Simulation summary

We ran r2SCAN+rVV10 on intermetallic LaCuBi₂ (P4/nmm) and found that its G is 27 GPa and its modulus of elasticity is 71 GPa.
When Ag24 Al6 F48 Gd1 In1 (P1̄) is calculated with HSE06, the theoretical VBM–CBM gap is 3.15 eV.
When the yttrium thorium tin selenide Y₂Th₄SnSe₁₂ (P1̄) is calculated with G0W0 from r2SCAN (with r2SCAN's spin-orbit coupling added), the theoretical minimum direct band gap (G0W0+SOC) is 1.06 eV and the theoretical G₀W₀+SOC gap difference E_g(direct) − E_g(fundamental) is 0.28 eV.
When Cd1 Li2 Se4 Si1 (Pmn2₁) is calculated with HSE06+D3, the formation energy is -0.95 eV atom⁻¹.
We ran r2SCAN+rVV10 on MgScSi2Te6 (R3) and found that its bulk modulus B_0 is 31 GPa.
When intermetallic Mg₂HfPd₂ (I4/mmm) is calculated with r²SCAN, the ρ is 8.21 g/cm3, the decomposition energy ΔE_d (compound minus competing phases) is 16 meV/atom, the E_coh is 4.21 eV atom⁻¹ and the electronic density of states at the Fermi level N(E_F) is 0.27 per eV per atom.
We ran r²SCAN on the actinium tungsten oxide AcWO₄ (Cmcm) and found that its G is 72 GPa and its modulus of elasticity is 182 GPa.
When La2OS2 (R-3m) is calculated with r2SCAN+rVV10, the formation energy is -2.90 eV atom⁻¹.
We ran HSE06 on the tin niobium oxide Sn₂Nb₂O₇ (C2/c) and found that its total magnetic moment per atom is 0.00 Bohr magnetons per atom.
When the terbium iron selenide Tb₂FeSe₄ (Pnma) is calculated with r²SCAN (remark: 4f moments left out), the maximum local magnetic moment is 3.33 Bohr magnetons, the magnetization is 0.00 T and the energy gain of the FM state over the most stable alternative spin configuration is -4 meV per magnetic atom.
We ran r²SCAN on B7AsO12 (P21/c) and found that its bulk modulus B_0 is 17 GPa.
We ran r²SCAN on the (001) surface plane of vanadium gold carbide V₃AuC₂ (P2/m) and found that its surface energy γ is 0.94 J/m2.